First-principles data

crystal & case & method & shortest H-Co distance (adsorbate H, surface Co) [Å] \\
\hline
atomic H adsorbed on Al/Co-terminated CoAl(110) precovered with 3.3 PF3 per nm² & 0.91 nm² cell & rev-vdW-DF2 & 1.69 \\